{"formula": "LiRbH2Br2Cl2", "sg": "C2", "xc": "LDA", "hole effective mass (harmonic mean over directions) [mₑ]": 1.592}
{"formula": "Cd2Be2Se3Te", "sg": "C2", "xc": "GGA-PBEsol", "hole effective mass (harmonic mean over directions) [mₑ]": 0.264, "VRH shear modulus G [GPa]": 27.27, "Hill Young's modulus E_H [GPa]": 71.05, "VRH Poisson's ratio": 0.303, "longitudinal acoustic velocity (polycrystalline average) [km s⁻¹]": 4.201}
{"formula": "hexagonal LiO", "sg": "P63/mmc", "case": "+1.5% uniaxial strain along [1-100]", "xc": "GLLB-SC", "remark": "doubtful", "hole effective mass (harmonic mean over directions) [mₑ]": 2.992}
{"formula": "AsSe2", "sg": "C2", "xc": "rev-vdW-DF2", "remark": "doubtful: it relaxed to a cell whose proportions differ from the given one's by over 8%", "hole effective mass (harmonic mean over directions) [mₑ]": 0.201}
{"formula": "CaMgSTe", "sg": "Amm2", "xc": "r²SCAN", "hole effective mass (harmonic mean over directions) [mₑ]": 0.389}
{"formula": "La2CI2", "sg": "P-3m1", "xc": "r²SCAN+rVV10", "hole effective mass (harmonic mean over directions) [mₑ]": 1.651}
{"formula": "AuSb3O6", "sg": "P2/m", "xc": "TASK", "hole effective mass (harmonic mean over directions) [mₑ]": 1.388}
{"formula": "PAt3", "sg": "R-3", "xc": "rev-vdW-DF2", "hole effective mass (harmonic mean over directions) [mₑ]": 0.677, "VRH shear modulus G [GPa]": 10.14, "Hill Young's modulus E_H [GPa]": 24.35, "single-crystal elastic constant C11 [GPa]": 34.38, "single-crystal elastic constant C12 [GPa]": 6.41}
{"formula": "Al5PAs2Sb2", "sg": "I-4m2", "xc": "GGA-PBEsol", "hole effective mass (harmonic mean over directions) [mₑ]": 0.217, "VRH shear modulus G [GPa]": 35.18, "Hill Young's modulus E_H [GPa]": 89.60, "single-crystal elastic constant C11 [GPa]": 120.6, "single-crystal elastic constant C12 [GPa]": 28.07}
{"formula": "indium aluminum phosphide In2Al3P5", "sg": "R3m", "case": "+1% biaxial strain in the (0001) plane", "xc": "LDA", "hole effective mass (harmonic mean over directions) [mₑ]": 0.274}
{"formula": "zirconium tin sulfide Zr2SnS6", "sg": "P-3m1", "xc": "AK13", "hole effective mass (harmonic mean over directions) [mₑ]": 1.536}
{"formula": "ZrGeO4", "sg": "I4_1/a", "case": "-1.5% biaxial strain in the (001) plane, other dimensions held", "xc": "GGA-PBEsol", "remark": "doubtful", "hole effective mass (harmonic mean over directions) [mₑ]": 1.414}
{"formula": "Ca2BiNbO6", "sg": "C2/m", "case": "-3% uniaxial strain along [010]", "xc": "GGA-PBEsol", "hole effective mass (harmonic mean over directions) [mₑ]": 0.531, "strain energy per atom [meV/atom]": 6.285, "uniaxial stress σ (positive in tension) [GPa]": -4.651}
{"formula": "AuCl3", "sg": "P21/c", "case": "at 8 GPa", "xc": "r²SCAN+D3(BJ)", "hole effective mass (harmonic mean over directions) [mₑ]": 1.028}
{"formula": "CO", "sg": "Pnma", "xc": "HSE06+D3", "remark": "doubtful", "hole effective mass (harmonic mean over directions) [mₑ]": 5.400}
{"formula": "PbCs2F2Cl4", "sg": "I4/mmm", "xc": "PBEsol+D3", "remark": "doubtful", "hole effective mass (harmonic mean over directions) [mₑ]": 1.232}